DFT results

sapphire (Al2O3), interstitial H neighboring substitutional Ca on the Al site, charge +1, spin 1/2, about C1 symmetry, nucleus: Al with 6 O at 1.85 to 1.98 Å, 1.87 Å from the atom with the most spin
functional: r²SCAN on HSE06 geometries
remark: the isotropic part lacks core polarization
isotropic ²⁷Al HFCC: -12.2 MHz
²⁷Al anisotropic hyperfine constant b (A∥ = a + 2b): 0.68 MHz

w-AlN, substitutional Zn on the Al site neighboring substitutional Be on the Al site, charge +1, spin 3/2, about Cs symmetry, nucleus: Al with 4 N at 1.87 to 1.92 Å, 3.79 Å from the atom with the most spin, mean of 2 alike
functional: PBEsol on HSE06 geometries
remark: a lower, rearranged state exists; a state with opposed spins is lower; the ground state is unsure; not a gapped ground state in this method; the isotropic part lacks core polarization
isotropic ²⁷Al HFCC: -6.56 MHz
²⁷Al anisotropic hyperfine constant b (A∥ = a + 2b): 0.30 MHz

ferroelectric orthorhombic HfO2, missing O atom neighboring substitutional Al on the Hf site, charge 0, spin 1/2, on the O site with 4 Hf at a mean 2.18 Å, about C1 symmetry, nucleus: Al with 6 O at 1.91 to 2.12 Å, part of the defect, 3.77 Å from the atom with the most spin
functional: PBEsol on HSE06 geometries
remark: the electron may be partly the host's own; the isotropic part lacks core polarization
isotropic ²⁷Al HFCC: -0.07 MHz
²⁷Al anisotropic hyperfine constant b (A∥ = a + 2b): 0.41 MHz

hexagonal La2O3, O self-interstitial neighboring substitutional Al on the La site, charge +1, spin 1/2, about C1 symmetry, nucleus: Al with 4 O at 1.80 to 1.84 Å, part of the defect, 2.33 Å from the atom with the most spin
functional: r²SCAN on HSE06 geometries
remark: the isotropic part lacks core polarization
isotropic ²⁷Al HFCC: -10.5 MHz
²⁷Al anisotropic hyperfine constant b (A∥ = a + 2b): 0.43 MHz